First-principles data

Compound	Symmetry	experiment	Method	Result
KSnGeH	P3m1	-	r2SCAN with independent particles and r2SCAN's gap	high-frequency dielectric constant ε$_{∞}$ in the independent-particle approximation 10.37; difference in optical absorption threshold between polarizations 1.21 eV
1T-TiS$_{2}$	-	electronic permittivity 13.7 (in the basal plane, infrared reflectivity), refractive index 3.79 (at 589 nm, only one index listed)	an independent-particle absorption spectrum (r2SCAN+D4, shifted to HSE06's gap)	high-frequency dielectric constant ε$_{∞}$ in the independent-particle approximation 13.68; long-wavelength birefringence in the independent-particle approximation 0.940; zero-frequency IPA refractive index n(0) 3.70; calculated absorption onset relative to the band gap 0.52 eV
Cs$_{2}$S$_{2}$O$_{7}$	C2	-	an independent-particle absorption spectrum (r2SCAN, shifted to HSE06's gap)	high-frequency dielectric constant ε$_{∞}$ in the independent-particle approximation 2.19; Abbe coefficient 73.2; difference in optical absorption threshold between polarizations 0.24 eV; calculated absorption onset relative to the band gap 1.28 eV
AgNbMoO6	P21	-	r2SCAN with independent particles and HSE06's gap	high-frequency dielectric constant ε$_{∞}$ in the independent-particle approximation 5.63; Abbe coefficient 15.0; difference in optical absorption threshold between polarizations 0.09 eV; absorption coefficient at 589 nm 0.00 per μm
KNbSe$_{2}$	P6$_{3}$/mmc	-	r2SCAN+rVV10 with independent particles and r2SCAN+rVV10's gap	high-frequency dielectric constant ε$_{∞}$ in the independent-particle approximation 11.52; difference in optical absorption threshold between polarizations 0.43 eV
Ba$_{3}$CuZnSb$_{3}$	R3	-	an independent-particle absorption spectrum (r2SCAN, shifted to HSE06's gap)	high-frequency dielectric constant ε$_{∞}$ in the independent-particle approximation 10.37; difference in optical absorption threshold between polarizations 0.16 eV; Δn at 1550 nm 0.424; refractive index n (λ = 1550 nm) 3.34; calculated absorption onset relative to the band gap 0.49 eV
AgMgF$_{5}$	C2/c	-	r2SCAN with independent particles and HSE06's gap	high-frequency dielectric constant ε$_{∞}$ in the independent-particle approximation 2.95; Abbe coefficient 10.1; difference in optical absorption threshold between polarizations 0.14 eV; absorption coefficient at 589 nm 0.00 per μm
Rb$_{4}$BeP$_{2}$	R-3m	-	an independent-particle absorption spectrum (r2SCAN+rVV10, shifted to HSE06's gap)	high-frequency dielectric constant ε$_{∞}$ in the independent-particle approximation 4.51; difference in optical absorption threshold between polarizations 0.06 eV; calculated absorption onset relative to the band gap 0.78 eV